{"formula": "orthorhombic disilicon dinitride oxide", "sg": "Cmc2_1", "case": "sinoite, cell setting a > b > c, stretched along [100] with the remaining stresses relaxed", "xc": "r2SCAN", "remark": "on a k-mesh that may miss the band edges", "theoretical Eg at 27.5% strain in tension [eV]": 1.39}
{"formula": "hexagonal zinc(II) oxide", "sg": "P6_3mc", "case": "wurtzite-type, uniaxial tension along [0001] superimposed on a constant 4 GPa hydrostatic pressure, other stresses relaxed, stress and strain excluding the hydrostatic preload", "xc": "HSE06 on r2SCAN geometries", "remark": "on a coarse k-mesh that may miss the band edges", "band gap at the r2SCAN maximum stress [eV]": 1.40}
{"formula": "orthorhombic zirconium oxide", "sg": "Pca2_1", "case": "polar orthorhombic structure with a > c > b, (001) plane sheared in the [010] direction, all other stresses relaxed to zero", "xc": "HSE06 on r2SCAN geometries", "remark": "on a coarse k-mesh that may miss the band edges", "band gap at the r2SCAN maximum stress [eV]": 5.27}
{"formula": "cubic cadmium(II) telluride", "sg": "F-43m", "case": "shear plane (110), shear direction [001], remaining stresses zero", "xc": "HSE06 on r2SCAN geometries", "remark": "on a coarse k-mesh that may miss the band edges", "band gap at the r2SCAN maximum stress [eV]": 0.45}